First-principles data

1. Mg4S2SeTe (Amm2, #38): r2SCAN+SOC me* 0.28 mₑ
2. Rb2NaAuO (P4/mmm, #123): DFT (PBEsol) me* 0.33 mₑ
3. NaHSe (Amm2, #38): hybrid DFT (HSE06) me* 0.29 mₑ
4. GeBiTe3 (R-3, #148): r2SCAN+D3(BJ) me* 0.12 mₑ
5. LuNbO4 (Cmcm, #63): MVS me* 0.97 mₑ
6. SrCa2NSb (P4/mmm, #123): DFT (PBEsol) (remark: doubtful: the gap is so narrow that the bands may be inverted) me* 0.13 mₑ
7. TlTeS (P1, #1): hybrid DFT (HSE06) (remark: doubtful) me* 0.31 mₑ
8. In2BiSbS4 (P2/m, #10): HISS (remark: doubtful: the gap is so narrow that the bands may be inverted) me* 0.11 mₑ
9. YAuSe2 (R-3m): DFT (r2SCAN) me* 0.33 mₑ
10. Ba2AgN (R3m): DFT (PBEsol) me* 0.25 mₑ
11. K5H4F (Immm, #71): DFT (PBEsol) me* 0.64 mₑ
12. GaBNAs (P-6m2, #187): rMGGAC me* 0.14 mₑ
13. SrCO3 (P21/m, #11): DFT (r2SCAN) me* 1.25 mₑ
14. Cu3VSe3Te (R3m, #160): AM05+U me* 2.08 mₑ
15. Cs3AuCl2 (I4/mmm, #139): WC me* 0.46 mₑ
16. MgCdZn2Te4 (I-4): DFT (r2SCAN) me* 0.13 mₑ
17. Mg2Cd3ZnO6 (C2, #5): DFT (PBEsol) me* 0.26 mₑ
18. Rb2K2Na4Se3S (I4mm, #107): DFT (r2SCAN) me* 0.28 mₑ
19. Rb2NaAlH6 (Fm-3m): PBEsol+D3(BJ) me* 0.38 mₑ
20. In2Ga5N7 (R3m, #160): hybrid DFT (HSE06) me* 0.17 mₑ
21. Cs2RbTlCl4 (I4/mmm, #139): DFT (PBEsol) me* 0.69 mₑ
22. RbKH2Cl4 (I422, #97): DFT-LDA me* 0.41 mₑ
23. Mg2ScAl3O8 (R-3m, #166): DFT (r2SCAN) me* 0.50 mₑ
24. MoW3O12 (Pm, #6): DFT (PBEsol) (remark: doubtful) me* 0.36 mₑ